Computed values

[transition-state theory on ωB97M-V//r2SCAN+rVV10] non-crystalline Al2O3 with 7.2 surface OH groups per square nanometer, reaction [C4H12NSi]* + Mo(CO)6 → [C4H12NSi]Mo(CO)5* + CO at a full inhibitor layer of bis(dimethylamino)dimethylsilane (bound by SiMe2(NMe2)2 + H* → SiC4H12N* + C2H7N; 1.8 per nm²), less one molecule per cell,, cell footprint 1.11 nm², gas pressure set to 10 Pa (remark: not checked against measurements; one patch of a glass that a learned potential made; the slab has a lower form; with estimated vibrations): log10(k/s⁻¹) from the adsorbed state at 250 °C = -3.2
[r2SCAN+rVV10] acetylacetone (enol) adsorbed on hydroxylated rutile SnO2(110), with 4.7 terminal OH and 4.7 bridging OH per nm², adsorbed without dissociation, 0.78/nm²: slab deformation energy = 0.09 eV, deformation energy of the adsorbate = 0.02 eV, interaction energy of the deformed adsorbate and surface = -0.89 eV, non-local dispersion part of the adsorption energy = -0.42 eV
[scalar-relativistic ωB97M-V] isolated Be⁰–Al⁰ atom pair, lowest-energy state found, with respect to the isolated atoms (remark: not checked against measurements): V(r = 2 Å) = 0.159 eV, V(r = 2.2 Å) = -0.326 eV
[LAK on r2SCAN geometries] Zr-substituted R3m InGaZnO4 (Ga-site fraction 4%, dopant density 4.9×10²⁰ cm⁻³), gallium and zinc occupying different crystal layers, neutral dopant superlattice, r2SCAN cell parameters of the undoped host, SOC excluded (remark: the same calculation in HSE06 missed its lab check): ΔEBM (pristine host, rigid-band model, equal electron density) = 0.766 eV, optical effective mass of the undoped host in the rigid-band approximation at the same electron concentration = 0.359 m₀, unscreened plasma energy of the undoped host in the rigid-band approximation at the same electron concentration = 1.37 eV